Simulation summary

We ran PBE on wurtzite CdSe in P63mc (-1.2% equibiaxial strain in (0001)) and found that its effective mass of electrons is 0.06 m0. Experiment gives unstrained CdSe (P63mc) an electron mass of 0.13 m_e (mean value).